Calculated properties

* Cd16Ga15SbO16N16 in P1: hybrid DFT (HSE06) net magnetic moment μ 0.0 μB per atom
* LuCuS2 in Pnma, (001) surface: DFT (r2SCAN) surface energy per unit area 0.6 J m-2
* rhombohedral Y₇SbI₂₄ in R3, #146: r2SCAN+rVV10 calculated E_gap 3.0 eV
* alpha-GaF₃(112̄0) slab: r2SCAN+rVV10 surface energy per unit area 1.0 J m-2
* triclinic VSc₂O₅ in P1, #1: r2SCAN+U E_form -3.4 eV atom⁻¹
* orthorhombic HfGeSi(010) slab in Cmcm, #63, slab: large: the study of adsorption in HSE06 (starting from r2SCAN's structures) Ead of H using HSE06 -0.12 eV, ΔE_ads(OH) at the HSE06 level -0.07 eV, HSE06-calculated ΔE_H* − ΔE_OH* -0.06 eV
* trigonal Au₈Sc₆SrKGe₈ in P3, #143: a learned potential, harmonic, on a structure that the potential relaxed and DFT didn't MLIP-predicted lowest ω_opt(Γ) (< 0 if imaginary) 16 1/cm, ML-potential frequency of the top Gamma-point phonon excluding the LO shift 255 1/cm, minimum phonon frequency over cell-doubling q-points with a machine-learned interatomic potential (negative values denote imaginary frequencies) 13 1/cm, most negative phonon frequency (MLIP, 0 if no imaginary modes) 0 1/cm, maximum phonon frequency (machine-learning potential) 255 1/cm, average phonon frequency from a machine-learning interatomic potential 143 1/cm
* rhombohedral Nb₃BiLi₄O₁₂(101̄7) slab in R3, #146: DFT (r2SCAN) (remark: may be polar) surface energy per unit area 1.2 J m-2
* trigonal Sr₁₀O₂₆P₆ in P3̄, #147: hybrid DFT (HSE06) calculated min. direct gap 4.64 eV
* tetragonal Al₈Hg₆PbTe₂₀ in I4̄, #82: DFT (r2SCAN) density ρ 5.89 g/cm3, energy relative to competing phases 31 meV atom⁻¹, atomization energy per atom 2.68 eV atom⁻¹
* Ti4ZnAl11 in P4mm, interstitial H: DFT (r2SCAN) H binding energy (one added atom) -0.25 eV, relaxation volume of one H interstitial 1.9 Å^3, change in the cell's net magnetic moment due to a single hydrogen interstitial 0.00 μ_B
* monoclinic ZnSbO₃F in Cm, #8: hybrid DFT (HSE06) calculated min. direct gap 2.92 eV, calculated band gap in the presence of spin-orbit coupling 2.80 eV